DFT results

According to N12, a neutral Zr vacancy defect (13-fold site) in Zr3Co2Au (P4/mmm) (24-atom simulation cell, with respect to the elemental phases) (remark: doubtful: it includes the strain energy of another functional's geometry) has a defect formation enthalpy ΔHf of 2.19 eV.
According to r2SCAN+SOC, ScHfZr6 (Amm2) has an electronic density of states near the Fermi level (within about 0.4 eV) of 0.872 states/eV per atom.
According to PET-OMat-S (machine-learned potential), Mn substituting for Rh in KRhTe2 (R3m) (1 in 7) has a substitution energy E_sub of 0.62 eV.
At the vdW-DF2 level, a neutral Pd vacancy defect in CaYRhPd (F-43m) (32-atom simulation cell, with respect to the elemental phases) (remark: doubtful: it includes the strain energy of another functional's geometry) shows a defect formation enthalpy ΔHf of 1.37 eV.
According to HISS, a (11-20)-oriented surface of InAlAsSb (R3m) (8.6 Å thick film) has a calculated E_gap of 1.66 eV.
At the LDA level, NaH3O2 (Pbca) shows a calculated smallest direct gap of 4.306 eV.
At the r2SCAN level, a (101)-oriented surface of MgZr2Ir3 (P4/mmm) (12.4 Å thick film) shows a mean nearest-neighbour distance of 2.703 Å, a height difference between the highest and lowest nuclei in the film of 11.22 Å and a shortest interatomic distance of 2.525 Å.
According to AM05, RbNaCuAs (P2_1/m) (remark: doubtful: it includes the strain energy of another functional's geometry) has an enthalpy of formation of -0.26 eV/atom.
According to PBEsol, a (11-20)-oriented surface of ZrNiSi (P6_3mc) (8.0 Å thick film) has a mean nearest-neighbour distance of 2.395 Å, a height difference between the highest and lowest nuclei in the film of 6.083 Å and a shortest interatomic distance of 2.334 Å.
At the PBEsol level, Fe3Co6Ni4Pd2 (Cm) shows a Ni–neighbour distance averaged over the 12 closest atoms of 2.511 Å and a Pd–neighbour distance averaged over the 12 closest atoms of 2.524 Å.
According to r2SCAN, a (100)-oriented surface of Nb2Al3 (C2/m) (10.4 Å thick film) has a mean nearest-neighbour distance of 2.706 Å, a height difference between the highest and lowest nuclei in the film of 9.337 Å and a shortest interatomic distance of 2.672 Å.
At the r2SCAN+SOC level, a substitutional Ti impurity at the Zr site (site 2 of 3) in Zr2S3 (P-31c) (substitution level 1/16) (remark: doubtful: it includes the strain energy of another functional's geometry) shows a substitution energy E_sub of 0.42 eV.
According to HSE03, a neutral Al vacancy defect in YCuAl (P-62m) (27 atoms/cell) has an electronic density of states near the Fermi level (within about 0.4 eV) of 0.487 states/eV per atom.
According to MACE-MPA-0 (machine-learned potential), a neutral Mo vacancy defect (site 3 of 3) in Mo3Rh5 (Amm2) (Mo-rich environment, 32 atoms per supercell) has a defect formation enthalpy ΔHf of 2.31 eV.
At the r2SCAN+D3(BJ) level, a substitutional Sb impurity at the Sn site (site 2 of 2) in HfNbSn2S8 (P3m1) (substitution level 1/6) shows a substitution energy E_sub of 1.25 eV.
According to HSE06+D3(BJ), a two-dimensional (2D) nanosheet of MnTa2S6 (C2/m) (thickness 1 layer) has an electronic density of states near the Fermi level (within about 0.2 eV) of 0.121 states/eV per atom, a spin polarisation in the vicinity of the Fermi level of -91.59 % and a maximum atom-resolved spin moment of 2.125 μ_B.
According to r2SCAN, a substitutional Au impurity at the Ni site (next to 4 Ni and 8 Pt) in CrPt4Ni3 (C2/m) (substitution level 1/12) has an electronic density of states near the Fermi level (within about 0.4 eV) of 0.887 states/eV per atom, a spin polarisation in the vicinity of the Fermi level of -21.95 %, a total spin moment ms of the cell of 24.34 μ_B and a maximum atom-resolved spin moment of 2.870 μ_B.
According to PET-OMAD-S (machine-learned potential), a (110)-oriented surface of ScAg2Zn (P4mm) (11.7 Å thick film) has a specific surface energy of 1.10 J/m2.
At the MS-PBEl level, δ-hafnium mononitride shows an electronic density of states near the Fermi level (within about 0.4 eV) of 0.293 states/eV per atom.
According to HSE06, a (11-20)-oriented surface of MnFeNi2 (R3m) (3.7 Å thick film) (remark: doubtful: the result may owe much to the strain of another method's geometry) has a magnetic moment of 2.25 μB/atom.
According to r2SCAN+rVV10, a neutral Co-on-Ni antisite (site 5 of 5) in Co3Ni5 (Pmm2) (32 atoms/cell) has an electronic density of states near the Fermi level (within about 0.4 eV) of 1.026 states/eV per atom, a spin polarisation in the vicinity of the Fermi level of -73.81 %, a total spin moment ms of the cell of 38 μ_B and a maximum atom-resolved spin moment of 1.974 μ_B.
According to PBEsol, Ba4Au3 (P-1) (remark: doubtful: it relaxed to a cell whose proportions differ from the given one's by over 8%) has a bulk modulus K of 21 GPa.
At the r2SCAN level, a neutral Mn vacancy defect (6-fold site) in Mn2RhSe4 (P1) (35 atoms/cell) shows a mean radial shift ⟨Δr⟩ of the defect's first neighbours (negative if inward) of 0.007 Å and a maximum host-atom displacement Δr_max of 0.110 Å.
According to r2SCAN+SOC, a substitutional W impurity at the Mo site (next to 2 N) in Ta3Mo3CN3 (P4mm) (substitution level 1/12) (remark: doubtful: it includes the strain energy of another functional's geometry) has a substitution energy E_sub of 0.33 eV.